Compound, Symmetry, Theory, Remark, Harmonic average of the effective mass of holes over crystal directions [m_0]
Al₃CrO₈Zn₂, "R3̄m, No. 166", PBEsol, doubtful, 4.552